First-principles data

Pt2Mo-type Ni2V (Immm), (001) in-plane biaxial strain of -1.6% by HSE06 => theoretical E_gap 0.00 eV
Pt3NbS8 (P-3m1), at the lattice parameters of NbSn3S8 by HISS+SOC => theoretical E_gap 0.00 eV
Ga3AlC2O2 (Fmm2) by AM05 => theoretical E_gap 0.93 eV
Ti2PdAl3 (R-3m) by vdW-DF-cx => theoretical E_gap 0.00 eV
Ca2ICl3 (Cm) by GW (G₀W₀@PBEsol) => theoretical E_gap 6.65 eV
Cd2SeTe (R3m), under uniaxial strain of +2% in the [0001] direction by TASK => theoretical E_gap 1.37 eV
NiPSe (P3m1), at the lattice parameters of NiPTe by HSE06 => theoretical E_gap 0.00 eV
HfZrN2 (R-3m) by r²SCAN => theoretical E_gap 0.00 eV